Simulation summary

When the reaction O-H* + Hf(NMe2)4 → O-Hf(NMe2)3* + HNMe2 (Hf(NMe2)4 = tetrakis(dimethylamido)hafnium) at a full inhibitor layer of trichloro(propyl)silane (bound by Si(nPr)Cl3 + H* → SiC3H7Cl2* + HCl; 2.5 per nm²) on amorphous HfO2 film surface with an areal OH density of 6.7/nm² (at a gas pressure of 10 Pa, in a 1.19 nm² simulation cell) is calculated with transition-state theory on r2SCAN+rVV10 (remark: not checked against measurements; a higher saddle may lie on the way; a surface atom is drawn up, over an unknown barrier; an unconfirmed saddle; one patch of a glass that a learned potential made; other bonds change too; with estimated vibrations), the decadic logarithm of the reverse reaction rate constant, k in s⁻¹, at 250 °C is -1.9.
We ran hybrid DFT (HSE06) on missing O atom near the interface of amorphous Al2O3 with amorphous InGa3Zn2O8 (site with 2 Ga and 2 Zn neighbors in amorphous InGa3Zn2O8, 5.0 Å away from interface 1) (remark: one site in one model; the glass itself may hold the carrier; includes a wider rearrangement of the stack; not converged with the cell's size; a lower structure may be missing; this method missed its lab check; includes rebonding) and found that its offset ΔQ of the potential energy minima in the configuration coordinate diagram, +2/0 is 15.0 amu^½ Å.
When an In atom (bonded to 4 O and 1 H; to 4 O without the defect; 1.93 Å from the defect) at an O vacancy holding one H (charge +1; as H on metal; the missing O was bonded to 2 In and 1 Zn; nearest metals In at 1.9 Å, In at 2.0 Å, In at 3.2 Å, Zn at 3.4 Å and In at 3.4 Å) in amorphous InGaZnO4 of low density (5.53 g/cm³) is calculated with DFT (r2SCAN) (remark: such values missed their lab check, which had only other elements; a learned potential made the glass; includes a lasting rearrangement of the glass), the ¹¹⁵In quadrupole coupling C_Q (eQV_zz/h) is 217 MHz and the EFG asymmetry parameter η is 0.25.
When a nearest-neighbor H(i)–O(i) pair in α-Al2O3 (space group R-3c) (charge +1, C1 symmetry, local vibrational mode: the highest of 4, mainly a stretch of O-H) is calculated with DFT (r2SCAN) (remark: rough, as the stretch pulls hard on its neighbours), the ω_harm is 2206 cm⁻¹, the harmonic frequency calculated in the 80-atom host supercell with one k-point is 2186 cm⁻¹, the harmonic wavenumber with deuterium substituted for the hydrogen atom of the defect is 1628 cm⁻¹ and the ¹⁸O-labelled mode wavenumber in the harmonic approximation (label replacing one ¹⁶O at 1.05 Å from the H of the defect) is 2197 cm⁻¹.
We ran r2SCAN+rVV10 on H2O adsorbed on a full inhibitor layer of butanethiol (bound by BuSH + OH* → C4H9S* + H2O; 3.0 per nm²) on hydroxylated m-ZrO2(-111) surface (4.5 bridging OH/nm²) (1.33 nm² supercell) and found that its closest approach of the molecule's O to any surface Zr atom is 2.34 Å, its closest approach of the molecule's H to any surface S atom is 2.22 Å and its Q_Bader(adsorbate) is -0.01 e.
When a Si dangling bond (backed by three O) with added H near the interface of SiO2 on the polar faces of 4H-SiC (4.6 Å into the amorphous SiO2 from interface 1, the Si face, (0001), of 4H-SiC against SiO2) is calculated with hybrid DFT (HSE06) (remark: one site in one model), the total spin magnetisation in charge state 0 is 0.00 Bohr magnetons.
When the Ti-terminated C49 TiSi2(010) / 3.2 O atoms per nm² / Si2-terminated C49 TiSi2(010) junction (written bottom/top, parallel close-packed rows) is calculated with DFT (r2SCAN) (remark: an idealized interface), the mean Bader net charge q of the O atoms in the interfacial layer is -1.44 e, the smallest distance between an oxygen atom and any silicon atom is 1.72 Å and the smallest distance between an oxygen atom and any titanium atom is 1.87 Å.
We ran hybrid DFT (HSE06) on Si dangling bond back-bonded to two Si and one O near the interface of the ZrO2/SiO2/Si(001) stack (0.6 Å below the upper SiO2/Si(001) interface (interface 1), in the Si) (remark: one site in one model; this method failed its lab check) and found that its spacing of the (q/q−1) and (q+1/q) charge transition levels, U_eff = ε(q/q−1) − ε(q+1/q), at q = 0 is 0.94 eV.